Formula; Symmetry; Case; Theory; Remark; Result
Nb2Ru; P-3m1; on the lattice of Hf2Ru; HSE06 hybrid DFT; -; calculated band gap 0.0 eV
LiAsSe2; R3m, No. 160; -; DFT (PBEsol); -; lowest optical phonon frequency at Γ (imaginary shown as negative) 89.53 cm⁻¹
CrNi2Ag; P4/mmm, No. 123; -; r²SCAN+rVV10; -; heat of formation 0.3 eV atom⁻¹
NiNbVO6; P1; -; vdW-DF-C09; -; total magnetic moment per atom 0.2 Bohr magnetons per atom
IrPt4; I4/m, No. 87; -2% uniaxial deformation along [110]; DFT (PBEsol); -; cell volume per atom 15 Å³ per atom
ZrTiPt2Cu2In2; P-4m2, No. 115; -; MACE-MPA-0 (machine-learned potential); -; heat of formation -0.5 eV atom⁻¹
Ba4MgAl; P4/mmm, No. 123; with the lattice vectors of Ba4MgIn; HISS; -; mean density of states in a window of roughly ±0.2 eV centred on E_F 0.698 states/eV per atom
Sr2SnI6; C2/m, No. 12; under biaxial strain of +3% in the (001) plane, other dimensions fixed; r²SCAN+D3(BJ); -; "elastic strain energy 6.604 meV per atom; average in-plane stress (σ_xx + σ_yy)/2 (tensile > 0) 0.726 GPa"
CaGaH5; P2_1, No. 4; +3% (001) biaxial strain; SevenNet-l3i5 (machine-learned potential); -; lowest optical phonon frequency at Γ (imaginary shown as negative) 65.43 cm⁻¹
ScYAl2N4; P2/m, No. 10; -; PET-OMAD-S (machine-learned potential); -; "lowest optical phonon frequency at Γ (imaginary shown as negative) 114.6 cm⁻¹; lattice thermal conductivity (κ_xx + κ_yy + κ_zz)/3 at 300 K 8.105 W/(m K); mean κ_lat of the monoisotopic crystal at T = 300 K 8.106 W/(m K)"
RbGaH4; F-43m, No. 216; -; DFT-LDA; -; calculated band gap 4.5 eV
Ru2AlSi; Fm-3m, No. 225; -; r2SCAN meta-GGA; -; "cell length a 5.869 Å; calculated density 8.451 g/cm³; mean nearest-neighbour (NN) spacing 2.541 Å; minimum first-shell distance around Ru 2.541 Å; first-shell Ru bond distance (max.) 2.541 Å"
InAlSb2; R3m, No. 160; -0.75% (0001) biaxial strain; TASK; -; calculated band gap 1.4 eV
Mg2BeHg3Se3Te3; Cm, No. 8; -; HSE06 hybrid DFT; without LO-TO splitting; ω_max(Γ) 377 cm⁻¹
Sc4Sb2AsTe; Cmmm, No. 65; -; WC; -; mean density of states in a window of roughly ±0.2 eV centred on E_F 0.347 states/eV per atom
Cu3InGa2Te6; Cm, No. 8; -; HSE06 hybrid DFT; -; cell volume per atom 29 Å³ per atom